Formula  Space group  Functional  Remark  Formation energy per atom [eV atom⁻¹]
Nb3VO10  P1  mBEEF  doubtful: it includes the strain energy of another functional's geometry  -2.8